Calculated properties

| compound | case | method | remark | quadrupole coupling C_Q of ¹⁷O [MHz] | field-gradient asymmetry η |
|---|---|---|---|---|---|
| low-density amorphous structure of InGaZnO$_4$ at 4.75 grams per cubic centimetre | O atom (neighbours Ga at 1.83 Å (which has 3 O), Zn at 1.99 Å (3 O), In at 2.13 Å (5 O); 2.75 Å from the defect) at an O vacancy holding one H (charge -1; as H on metal; the missing O was bonded to 1 In, 2 Ga and 1 Zn; nearest metals Ga at 1.9 Å, Ga at 2.2 Å, In at 2.3 Å, Ga at 2.9 Å and Zn at 3.0 Å) | HSE06 on r²SCAN geometries | such values missed their lab check; a learned potential made the glass; metals trap two of the electrons, and in HSE06 such forms are almost never as stable as charge +1 | 4.59 | 0.20 |